Simulation summary

bcc-W(110)/7-monolayer bcc-Ta(110)/bcc-W(110) stack, bottom layer first, strain at most 2.7%, close-packed rows parallel
functional: LAK + Landauer transport
remark: the same calculation in r2SCAN missed its lab check on sharp joins of pure metals; an idealized interface
specific resistance: 1.48 fΩ m²
mean electron reflection probability: 50.1 %
Landauer conductance per area: 0.3388 ×10¹⁵ S/m²